Computed values

Within MACE-MPA-0 (machine-learned potential), Be3MnCoZn3 (space group P-4m2) (+3% shear strain between [110] and [001]) is found to have an energy relative to the unstrained cell of 3.056 meV/atom and a shear stress of 2.951 GPa.
Within non-SCC DFTB (tight binding), O2Si (space group P3_121, #152) (biaxial ε∥ = +2.4%, (0001) plane) is found to have an energy relative to the unstrained cell of 3.243 meV/atom and a mean in-plane stress, positive in tension of 1.671 GPa.